compound	system	method	remark	result
Sn_Al in RuAl(100) (Al termination, depth 5.8 Å)	-	rev-vdW-DF2	this method missed its lab check on pure metals	Sn-for-Al substitution energy vs. α-Sn(s) and Al(s) 1.34 eV
Cl in place of one Si atom in the top plane of the Si/Ti-terminated Ti5Si3(0001) surface	-	r2SCAN+rVV10 on rescaled rev-vdW-DF2 geometries	the same calculation in rev-vdW-DF2 missed its lab check on pure metals; the slab may have a lower magnetic state; metastable, as the impurity lies lower away from the site	substitutional formation energy E_f (μ_Cl from gaseous HCl minus 1/2 H₂, μ_Si from bulk solid Si) -0.53 eV; E_seg (vs. equivalent site 5.1 Å deep, negative when this site is preferred) -2.77 eV
stepped Ru(10-15) with one Ru atom at a depth of 3.9 Å replaced by B	-	RPBE on rescaled rev-vdW-DF2 geometries	the same calculation in rev-vdW-DF2 missed its lab check on pure metals	ΔE_sub (B from BH₃(g) − 3/2 H₂(g), Ru to Ru(s)) 1.06 eV
Ga replacing one Ni atom at a depth of 4.4 Å in Ni-terminated δ-Ni₂Si(100)	crystal axes b, a, c in order of increasing length	r2SCAN+rVV10 on rescaled rev-vdW-DF2 geometries	the same calculation in rev-vdW-DF2 missed its lab check on pure metals; the clean slab may be magnetic	substitutional formation energy E_f (μ_Ga from gaseous GaH₃ minus 3/2 H₂, μ_Ni from ferromagnetic solid Ni) -0.12 eV
Pt in place of one W atom 1.5 Å below the W(100) surface	-	BEEF-vdW on rescaled rev-vdW-DF2 geometries	the same calculation in rev-vdW-DF2 missed its lab check on pure metals	ΔE_sub (Pt from Pt(s), W to W(s)) 0.47 eV; E_seg (vs. equivalent site 4.6 Å deep, negative when this site is preferred) -0.38 eV
Co substituting for one Ir atom at a depth of 2.2 Å in Ir(111)	-	r2SCAN+rVV10 on rescaled rev-vdW-DF2 geometries	the same calculation in rev-vdW-DF2 missed its lab check on pure metals; its moment differs between functionals, so its structure may too	substitutional formation energy referenced to ferromagnetic solid Co and to solid Ir -0.18 eV; E_seg (vs. equivalent site 4.4 Å deep, negative when this site is preferred) -0.39 eV
one chlorine atom incorporated on the cobalt sublattice of CoSi₂ at 3.8 Å below the Co/Si-terminated (110) face	-	BEEF-vdW on rescaled rev-vdW-DF2 geometries	the same calculation in rev-vdW-DF2 missed its lab check on pure metals	substitution energy with Cl referenced to HCl(g) − ½ H₂(g) and Co to ferromagnetic bulk Co 4.04 eV
S in place of one Rh atom in the top plane of the Rh(111) surface	S relaxes off the site	r2SCAN+rVV10 on rescaled rev-vdW-DF2 geometries	the same calculation in rev-vdW-DF2 missed its lab check on pure metals; the slab may have a lower magnetic state	S_Rh defect formation energy with chemical potentials from gas-phase H₂S minus H₂ for S and the elemental solid for Rh -0.77 eV; E_seg (vs. equivalent site 4.3 Å deep, negative when this site is preferred) -1.96 eV
Al₃Ta(110) slab with one Ga atom substituted at the Ta site 4.0 Å below its Al-terminated surface	Ga moves off-site on relaxation	r2SCAN+rVV10 on rescaled rev-vdW-DF2 geometries	the same calculation in rev-vdW-DF2 missed its lab check on pure metals	ΔE_sub (Ga from GaH₃(g) − 3/2 H₂(g), Ta to Ta(s)) 0.83 eV
Si/Ti-terminated (131) surface of C54-type TiSi₂ containing one N-on-Ti point defect 4.6 Å deep	axis convention a < b < c, N relaxes away from the substitutional site	RPBE on rescaled rev-vdW-DF2 geometries	the same calculation in rev-vdW-DF2 missed its lab check on pure metals	ΔE_sub (N from NH₃(g) − 3/2 H₂(g), Ti to Ti(s)) 4.60 eV
Cu in place of one Ni atom 4.0 Å below the ferromagnetic Ni(111) surface	-	RPBE on rescaled rev-vdW-DF2 geometries	the same calculation in rev-vdW-DF2 missed its lab check on pure metals	Cu-on-Ni substitutional formation energy E_form with chemical potentials from the elemental solids (Ni ferromagnetic) 0.19 eV
single Ta-for-Mo substitution 5.0 Å under the terminating Si plane of tetragonal MoSi₂(112)	-	rev-vdW-DF2	this method missed its lab check on pure metals	ΔE_sub (Ta from Ta(s), Mo to Mo(s)) 0.51 eV
Hf_Si in NbSi₂(10-12) (Si termination, depth 0.4 Å)	-	BEEF-vdW on rescaled rev-vdW-DF2 geometries	the same calculation in rev-vdW-DF2 missed its lab check on pure metals	ΔE_sub (Hf from Hf(s), Si to Si(s)) 0.92 eV; E_seg (vs. equivalent site 4.1 Å deep, negative when this site is preferred) -0.59 eV
NiSi(010) slab with one F atom substituted at the Si site 5.0 Å below its Ni/Si-terminated surface	crystal axes b, a, c in order of increasing length	BEEF-vdW on rescaled rev-vdW-DF2 geometries	the same calculation in rev-vdW-DF2 missed its lab check on pure metals	substitutional formation energy E_f (μ_F from gaseous HF minus 1/2 H₂, μ_Si from bulk solid Si) 2.63 eV
Pt substituting for one Nb atom at a depth of 4.6 Å in Nb(110)	-	rev-vdW-DF2	this method missed its lab check on pure metals	ΔE_sub (Pt from Pt(s), Nb to Nb(s)) -1.92 eV
stepped Mo(321) with one Mo atom at a depth of 0.7 Å replaced by Cu	-	r2SCAN+rVV10 on rescaled rev-vdW-DF2 geometries	the same calculation in rev-vdW-DF2 missed its lab check on pure metals	ΔE_sub (Cu from Cu(s), Mo to Mo(s)) 0.33 eV; E_seg (vs. equivalent site 4.0 Å deep, negative when this site is preferred) -0.85 eV
oxygen incorporated at one aluminum lattice site in the surface plane of Al-terminated gamma-phase TiAl(110)	indexed on the four-atom unit cell, O moves off-site on relaxation	RPBE on rescaled rev-vdW-DF2 geometries	the same calculation in rev-vdW-DF2 missed its lab check on pure metals	O_Al defect formation energy with chemical potentials from gas-phase H₂O minus H₂ for O and the elemental solid for Al -0.16 eV; E_seg (vs. equivalent site 5.5 Å deep, negative when this site is preferred) -1.02 eV
amorphous W₆₄B₂₀N₁₆ with one W atom replaced by Ru	mean across local environments, one per site	PBEsol on r2SCAN geometries	not checked against measurements; a learned potential made the glass	substitution energy relative to bulk Ru and bulk W -0.15 eV
Si substituting for one Ta atom at a depth of 4.6 Å in Ta(110)	-	RPBE on rescaled rev-vdW-DF2 geometries	the same calculation in rev-vdW-DF2 missed its lab check on pure metals	ΔE_sub (Si from Si(s), Ta to Ta(s)) -0.48 eV
IrSi(011) slab with one Hf atom substituted at the Ir site 0.6 Å below its Si-terminated surface	b < a < c setting, Hf relaxes off-site	RPBE on rescaled rev-vdW-DF2 geometries	the same calculation in rev-vdW-DF2 missed its lab check on pure metals	ΔE_sub (Hf from Hf(s), Ir to Ir(s)) 0.35 eV
Si in place of one Al atom in the top plane of the Al-terminated NiAl(100) surface	-	BEEF-vdW on rescaled rev-vdW-DF2 geometries	the same calculation in rev-vdW-DF2 missed its lab check on pure metals; the clean slab may be magnetic	ΔE_sub (Si from Si(s), Al to Al(s)) 0.32 eV
O in place of one Si atom in the top plane of the Si-terminated PtSi(011) surface	axes b < a < c, O relaxes off the site	rev-vdW-DF2	this method missed its lab check on pure metals; a host atom moved far off its site; metastable, as the impurity lies lower away from the site	O_Si defect formation energy with chemical potentials from gas-phase H₂O minus H₂ for O and the elemental solid for Si 1.41 eV; E_seg (vs. equivalent site 5.1 Å deep, negative when this site is preferred) -1.50 eV
Ru in place of one Si atom in the top plane of the Ru/Si-terminated CsCl-type RuSi(110) surface	-	rev-vdW-DF2	this method missed its lab check on pure metals	ΔE_sub (Ru from Ru(s), Si to Si(s)) 2.49 eV; E_seg (vs. equivalent site 4.2 Å deep, negative when this site is preferred) -0.42 eV
one aluminum atom incorporated on the cobalt sublattice of CoSi at 4.3 Å below the Co/Si-terminated (100) face	-	RPBE on rescaled rev-vdW-DF2 geometries	the same calculation in rev-vdW-DF2 missed its lab check on pure metals; the clean slab may be magnetic	Al-on-Co substitutional formation energy E_form with chemical potentials from the elemental solids (Co ferromagnetic) 1.57 eV
copper substituted for one silicon atom 4.2 Å beneath the silicon-terminated (011) surface of RhSi with the MnP-type structure	crystal axes b, a, c in order of increasing length	BEEF-vdW on rescaled rev-vdW-DF2 geometries	the same calculation in rev-vdW-DF2 missed its lab check on pure metals	ΔE_sub (Cu from Cu(s), Si to Si(s)) 2.32 eV
one iodine atom incorporated on the aluminum sublattice of IrAl at 4.4 Å below the Al/Ir-terminated (110) face	-	rev-vdW-DF2	this method missed its lab check on pure metals	substitutional formation energy E_f (μ_I from gaseous HI minus 1/2 H₂, μ_Al from bulk solid Al) 7.11 eV
Al₃Sc(111) slab with one P atom substituted at the Sc site 4.9 Å below its Al/Sc-terminated surface	P moves off-site on relaxation	r2SCAN+rVV10 on rescaled rev-vdW-DF2 geometries	the same calculation in rev-vdW-DF2 missed its lab check on pure metals	ΔE_sub (P from PH₃(g) − 3/2 H₂(g), Sc to Sc(s)) 2.90 eV
Cu in place of one Zr atom 1.1 Å below the Si-terminated ZrSi2(021) surface	axes c < a < b	r2SCAN+rVV10 on rescaled rev-vdW-DF2 geometries	the same calculation in rev-vdW-DF2 missed its lab check on pure metals	ΔE_sub (Cu from Cu(s), Zr to Zr(s)) 3.33 eV; E_seg (vs. equivalent site 4.6 Å deep, negative when this site is preferred) -0.83 eV
TiSi(210) slab with one O atom substituted at the Ti site 5.1 Å below its Si/Ti-terminated surface	axes b < c < a, O relaxes off the site	rev-vdW-DF2	this method missed its lab check on pure metals	O_Ti defect formation energy with chemical potentials from gas-phase H₂O minus H₂ for O and the elemental solid for Ti 3.15 eV
RhAl(110) slab with one W atom substituted at the Rh site 4.3 Å below its Al/Rh-terminated surface	-	RPBE on rescaled rev-vdW-DF2 geometries	the same calculation in rev-vdW-DF2 missed its lab check on pure metals	ΔE_sub (W from W(s), Rh to Rh(s)) 3.39 eV
Ni substituting for one Pd atom at a depth of 1.9 Å in Pd(100)	-	RPBE on rescaled rev-vdW-DF2 geometries	the same calculation in rev-vdW-DF2 missed its lab check on pure metals	substitutional formation energy referenced to ferromagnetic solid Ni and to solid Pd 0.18 eV
Mo on Cu's site in amorphous Cu50Zr50	mean over sites	RPBE on r2SCAN geometries	not checked against measurements; a learned potential made the glass	substitution energy relative to bulk Mo and bulk Cu 0.75 eV